Formula	Symmetry	Case	Functional	Remark	Work function [eV]	measured
SrPd2Ge2	I4/mmm, No. 139	(100) facet, 8.7 Å thick	r²SCAN	-	3.85	-
MnFe5	P2/m, No. 10	(100) facet, 7.2 Å thick	PBEsol	doubtful	4.14	-
C11b tungsten disilicide	-	(001) facet, 11.7 Å thick	r2SCAN+SOC	-	4.60	WSi2 (I4/mmm): work function 4.62 eV
Ni2GeSi	P21/m	(010) surface, 5.0 Å film	LDA	-	4.84	-